First-principles data

- Ca3TaN3 [Cmcm]: r2SCAN meta-GGA bulk modulus B 88 GPa
- Bi8Al7Cr(BO3)16 [P1]: r2SCAN meta-GGA bulk modulus B 28 GPa
- Bi2O2(SO3) [Pc]: r²SCAN+rVV10 bulk modulus B 33 GPa
- thiogallate-type cadmium aluminum selenide: r2SCAN meta-GGA bulk modulus B 39 GPa [expt.: bulk modulus 52.1 GPa (tetragonal, chalcopyrite type, Birch-Murnaghan fit)]
- PdAg [P4/nmm]: r2SCAN meta-GGA bulk modulus B 139 GPa
- marcasite LiO2 [Pnnm]: r2SCAN meta-GGA bulk modulus B 54 GPa
- monoclinic scandium oxyfluoride: r²SCAN+rVV10 bulk modulus B 158 GPa
- Heusler Ru2VGa: r2SCAN meta-GGA bulk modulus B 261 GPa